When Mg on Si's site at the perfect screw dislocation in Si (Fd-3m) (Burgers vector 1/2⟨110⟩, line along ⟨110⟩, core structure: glide set, reconstructed with a double period, one defect per 15.4 Å of line) is calculated with r2SCAN meta-GGA, the nearest-neighbor distance of Mg at the dislocation core, charge state 0 is 2.52 Å, the net atomic charge of Mg at the dislocation core from Löwdin population analysis, charge state 0 is 1.41 e, the distance from the dislocation core center to the most stable site, q = 0 is 3.8 Å and the excess Voronoi cell volume in the defect-free core at its preferred segregation site (charge state 0) is 1.9 %.
We ran r2SCAN meta-GGA on an interstitial Mg atom in a-SiOₓ (x = 1.75) (charge +2, mean over cells' lowest sites) (remark: this method missed its lab check; the glass is a bond-switching model) and found that its nearest-neighbour distance from Mg is 2.02 Å.
When Mg on Si's site at the C core of the basal 90° Shockley partial in SiC (P63mc) (4H polytype, Burgers vector 1/3⟨1-100⟩, line along ⟨11-20⟩, glide plane (0001), core structure: glide set, with the double-period reconstruction, one defect per 12.3 Å of line) is calculated with r2SCAN meta-GGA, the shortest interatomic distance from Mg in the bulk crystal (charge state -2) is 2.08 Å and the Löwdin atomic charge on Mg in the bulk (q = -2) is 1.58 e.